Computed values

rhombohedral Ba2Sn3O8 [R-3m] by HSE06 -> theoretical energy band gap 3.59 eV
tetragonal Cs2Hg2Cd4Te7 [P4_2nm] by HSE06 -> theoretical energy band gap 1.76 eV
monoclinic Ni2Ir2Cu [C2/m] by r2SCAN+rVV10 -> theoretical energy band gap 0.00 eV
hexagonal W2Se3S [P-6m2] by r2SCAN+rVV10 -> theoretical energy band gap 0.61 eV
cubic Lu4C3 [I-43d] by G0W0 with spin-orbit coupling -> theoretical energy band gap 1.11 eV
hexagonal InBO2 [P-6m2] by HSE06 -> theoretical energy band gap 0.92 eV
monoclinic Cs7LiPb8 [C2/c] by HSE06 -> theoretical energy band gap 0.75 eV
rhombohedral Cu3Ag3Sn4Si6P12 [R3m] by HSE06 -> theoretical energy band gap 0.50 eV
cubic RePtBe4 [F-43m] by HSE06 -> theoretical energy band gap 0.00 eV
hexagonal Ti6O9(BO3)N [P-6] by DD-RSH-CAM -> theoretical energy band gap 3.44 eV
TiTaB2 [P21/m] by r2SCAN -> theoretical energy band gap 0.00 eV
rhombohedral B3O3F3 [R-3c] by HSE06 -> theoretical energy band gap 9.10 eV
YRhTe [F-43m] by HSE06 -> theoretical energy band gap 0.89 eV
orthorhombic Na2HgCl4 [Cmmm] by DD-r2SCANH with spin-orbit coupling -> theoretical energy band gap 5.39 eV
Zn2InAsSe2 [Imm2] by DD-r2SCANH with spin-orbit coupling -> theoretical energy band gap 1.65 eV
monoclinic LiAg3Si2O6 [P2_1] by HSE06 -> theoretical energy band gap 2.67 eV
orthorhombic KBC5 [Pmm2] by HSE06 -> theoretical energy band gap 0.30 eV
orthorhombic BSBr [P2_12_12_1] by r2SCAN+rVV10 -> theoretical energy band gap 2.44 eV
Tl4Si2Te5Se [P21] by HSE06 -> theoretical energy band gap 1.06 eV
tetragonal InGaTe2 [I4/mcm] by HSE06+D3 -> theoretical energy band gap 0.00 eV
Sr3Ca3Pb2O8 [R3m] by HSE06 -> theoretical energy band gap 2.35 eV
monoclinic MgPa2O6 [C2/c] by HSE06 -> theoretical energy band gap 4.68 eV
triclinic Cu3In9Se14 [P1] by HSE06 -> theoretical energy band gap 1.62 eV
LiPdCrO4 [P2/m] by r2SCAN+U -> theoretical energy band gap 1.60 eV
tetragonal CaThV2O8 [I-4] by r2SCAN+U -> theoretical energy band gap 3.40 eV
tetragonal MnCrNbO6 [P4_2nm] by r2SCAN -> theoretical energy band gap 1.09 eV
orthorhombic Li2Ti3Pd2AuInAl2 [Imm2] by HSE06 -> theoretical energy band gap 0.93 eV
rhombohedral PbZrO3 [R3c] by HSE06 -> theoretical energy band gap 4.07 eV
cubic LiZrPdIn [F-43m], start: r²SCAN by GW (G0W0@r2SCAN) -> theoretical energy band gap 0.86 eV
monoclinic AlGeO3 [P2_1/c] by HSE06 -> theoretical energy band gap 6.18 eV
AlC2P [I-42d] by DD-r2SCANH -> theoretical energy band gap 2.49 eV
monoclinic KCaVO4 [P2_1/c] by HSE06 -> theoretical energy band gap 5.64 eV